Al1 B1 Cu2 Se4 in #82 / DFT-PBEsol / hole mass (harmonic mean over directions) 0.396 m_e / shear modulus (Hill average) 38.02 GPa / Young's modulus (Hill average) 99.34 GPa / elastic constant C11 117.7 GPa / elastic constant C12 66.69 GPa
Sn4SSe7 in P3m1, on the lattice of Pt4SSe7 / HSE06+D3(BJ) (remark: doubtful) / calculated band gap 0.23 eV
Ag2PbSiTe4 in I-42m / DFT-PBEsol (remark: doubtful: the gap is so narrow that the bands may be inverted) / hole mass (harmonic mean over directions) 0.324 m_e
Al4 N3 P1 in #156 / MACE-MPA-0 (machine-learned potential) / lowest optical phonon at the zone centre (negative if imaginary) 106.5 cm⁻¹
Fe1 O1 Pd1 Te1 in #129 / MACE-MPA-0 (machine-learned potential) (remark: doubtful: this method may have relaxed the cell to another structure than the given one) / lowest optical phonon at the zone centre (negative if imaginary) 37.69 cm⁻¹
Ni1 Ru1 Ta1 W1 in #47 / PET-OMat-S (machine-learned potential) / volume 14.6 Å³ per atom
Sn4C5 in I4/m / DFT-HSE06 / calculated band gap 0.00 eV
GaAl2BSb4 in Pm / PET-OMAD-S (machine-learned potential) / volume 25.7 Å³ per atom
Ga5 N1 P4 in #44 / r²SCAN+rVV10 / energy of formation -0.44 eV per atom
ordered Hf$_{0.5}$Zr$_{0.5}$SeTe in #12 / r²SCAN+rVV10 / density of states within about 0.2 eV of the Fermi level 0.092 states/eV per atom
Ag5 Sn2 in #123 / MACE-MPA-0 (machine-learned potential) / energy of formation 0.05 eV per atom
N3 Nb3 P1 Ta1 in #8 / PET-OMAD-S (machine-learned potential) / transverse speed of sound in a polycrystal 4.139 km/s / elastic Debye temperature 599.2 K
YCoBN in P4/nmm / DFT-HSE06 / calculated band gap 0.00 eV
Br3 Ca1 P1 Zn2 in #6 / DFT-PBEsol (remark: without LO-TO splitting) / top optical phonon 367 cm⁻¹
Cu1 Ni2 W1 in #123 / r²SCAN+rVV10 / volume 11.9 Å³ per atom
ordered Rb$_{0.5}$Li$_{0.5}$Cl in #129 / DFT-r2SCAN (remark: without LO-TO splitting) / top optical phonon 398 cm⁻¹
Al3 P1 Te2 in #139 / DFT-PBEsol / energy of formation -0.24 eV per atom
RbKO in R-3m / DFT-PBEsol (remark: without LO-TO splitting) / top optical phonon 281 cm⁻¹
1T-SnSe$_{2}$, +1.5% uniaxial strain along [11-20] / DFT (LDA) (remark: without LO-TO splitting) / top optical phonon 241 cm⁻¹
ordered CdS$_{0.2}$Se$_{0.2}$Te$_{0.6}$ in #160, -0.8% uniaxial strain along [0001] / DFT-HSE06 / volume 31.9 Å³ per atom
Cu2 Fe1 Pd1 in #99, -2% uniaxial strain along [100] / DFT-r2SCAN / lowest optical phonon at the zone centre (negative if imaginary) 112.7 cm⁻¹
Mg2SSe in P-4m2, -2.4% uniaxial strain along [001] / vdW-DF2 / volume 26.0 Å³ per atom
Zr2AgCu in P4mm / PET-MAD-S 1.6 (machine-learned potential) / shear modulus (Hill average) 44.95 GPa / Young's modulus (Hill average) 117.5 GPa / elastic constant C11 136.0 GPa / elastic constant C12 89.38 GPa / elastic constant C13 76.45 GPa / elastic constant C33 156.3 GPa
Mg6 S1 Se2 Te3 in #6, -1.2% biaxial strain in the (100) plane / DFT-r2SCAN / lattice constant a 7.623 Å / lattice constant b 4.305 Å / lattice constant c 10.51 Å / density 3.461 g/cm³ / mean distance to the nearest neighbour 2.585 Å / shortest distance from S to its first shell of neighbours 2.469 Å
C3 Ge4 Pb1 in #156, on the lattice of Ge4SnC3 / DFT-r2SCAN (remark: without LO-TO splitting) / top optical phonon 823 cm⁻¹
As1 Si1 Te2 Ti2 in #115 / DFT (LDA) / lowest optical phonon at the zone centre (negative if imaginary) 72.90 cm⁻¹
VRuRhZn in F-43m / MACE-MPA-0 (machine-learned potential) / longitudinal speed of sound in a polycrystal 5.688 km/s / transverse speed of sound in a polycrystal 2.709 km/s / elastic Debye temperature 379.9 K
Ag1 Li1 O6 Ta2 in #146 / DFT-r2SCAN / volume 11.5 Å³ per atom
ordered Hf$_{0.5}$Ti$_{1.5}$N in #74 / r²SCAN+SOC / density of states within about 0.4 eV of the Fermi level 0.456 states/eV per atom
Ge1 Zr2 in #129 / rev-vdW-DF2 / volume 19.9 Å³ per atom
antiperovskite Cr$_{3}$GaN / DFT-PBEsol (remark: without LO-TO splitting) / top optical phonon 685 cm⁻¹
MnGaGe in P4/nmm, -2.4% uniaxial strain along [100] / DFT-HSE06 (remark: doubtful) / energy relative to the unstrained cell 3.425 meV/atom / uniaxial stress, positive in tension -2.616 GPa